Calculated properties

Calculations on electrons in Li2CaSiO4 (I-42m) with HSE06 with spin–orbit coupling yield a highest power factor over relaxation time (300 K) of 3.0 ×10¹⁰ W/(m K² s), a highest power factor over relaxation time (600 K) of 8.0 ×10¹⁰ W/(m K² s) and a highest power factor over relaxation time (900 K) of 15 ×10¹⁰ W/(m K² s).